DFT results

1. titanium platinum selenide (TiPtSe₄) (P3̄m1, #164), Sc-for-Ti substitution (Sc_Ti), 1 of 4 replaced: DFT (PBE) density of states within about 0.4 eV of the Fermi level 0.230 states/eV per atom
2. InGaNAs (R3m): r2SCAN meta-GGA (remark: doubtful) density of states within about 0.4 eV of the Fermi level 0.066 states/eV per atom
3. MoTaS₃Se (P3m1, #156): r2SCAN meta-GGA density of states within about 0.4 eV of the Fermi level 0.340 states/eV per atom
4. chromium manganese vanadium oxide (Cr₄MnVO₈) (F4̄3m, #216): PW91 (remark: not the ground state; doubtful) density of states within about 0.4 eV of the Fermi level 0.331 states/eV per atom, spin polarisation near the Fermi level -1.45 %
5. WTaS₃Se (P3m1, #156): PBE+D3(BJ) (remark: doubtful) density of states within about 0.4 eV of the Fermi level 0.340 states/eV per atom
6. titanium oxide (Ti₄O₅) (I4/m, #87): GFN1-xTB (tight binding) density of states within about 0.4 eV of the Fermi level 1.843 states/eV per atom
7. intermetallic Pt₃CuAl₄ (R3, #146), Sn-for-Al substitution (Sn_Al) (next to 1 Cu and 6 Pt), with 25% tin: DFT (PBEsol) density of states within about 0.4 eV of the Fermi level 0.288 states/eV per atom
8. D019 Co₃W (P6₃/mmc, #194): DFT (PBEsol) density of states within about 0.4 eV of the Fermi level 0.818 states/eV per atom, spin polarisation near the Fermi level -5.20 %, largest spin moment on one atom 0.323 μB